Calculations on V_Si near the interface of SiO₂ on the polar faces of 4H-SiC, model 4 (1.3 Å into the 4H-SiC from interface 2, the C face, (000-1), of 4H-SiC against SiO2, at a site bonded to 4 C, Fermi level at the VBM of 4H-SiC, against Si) with r2SCAN (remark: one site in one model; the defect moves or rebonds away from this site; not checked against measurements) yield an E^f (q = -1) of 5.89 eV and an E^f (q = -2) of 9.04 eV.
With r2SCAN on r2SCAN+rVV10 geometries, we obtain for an I atom (in H2ISi; bonded to Si) of reacted SiH2I2 (split into H2ISi (on O) and I (on La)) on hydroxylated hexagonal La2O3(0001), with 10.0 OH per nm² (coverage 0.83 per nm²) (remark: one of several forms of this termination; the surface is metastable, as it has a lower form; other products may be lower) a Bader effective charge of iodine in the ground state of -0.62 e.